Compound; Space group; Functional; Volume [Å³ per atom]
Al1 Ga2 P3; P3m1; rev-vdW-DF2; 20.8
Co1 O3 Zr1; R3c; SevenNet-0 (machine-learned potential); 12.0